Q: What does LAK on r2SCAN geometries give for an O atom (bonded to 3 In and 1 Ga; 3.74 Å from the defect) at interstitial H (charge -1; as a hydroxyl; nearest metals Ga at 2.4 Å, Ga at 2.5 Å, Zn at 2.8 Å, Ga at 2.9 Å and Ga at 3.1 Å) in amorphous InGaZnO4 (remark: such values missed their lab check; a learned potential made the glass; metals trap two of the electrons, and in HSE06 such forms are almost never as stable as charge +1; the sign means little, as η is near 1)?
A: The quadrupole coupling C_Q of ¹⁷O is -1.67 MHz.